Computed values

## O-deficient site (V_O) with added N close to the a-Al2O3/a-InGa3Zn2O8 interface, a-Al2O3 side of interface 1, d = 0.7 Å
r2SCAN results
remark: one site in one model; the glass itself may hold the carrier; the same calculation in HSE06 missed its lab check
transition level above valence band of amorphous InGa3Zn2O8 (0/-1): 1.32 eV

## O vacancy with added NH near the interface of amorphous HfO2 on amorphous InGa3Zn2O8, a-InGa3Zn2O8 side of interface 1, d = 0.7 Å
HISS results
remark: one site in one model; the passivant doesn't stay bonded at the defect; includes a wider rearrangement of the stack; the same calculation in HSE06 missed its lab check
transition level above valence band of amorphous InGa3Zn2O8 (+4/0): 2.59 eV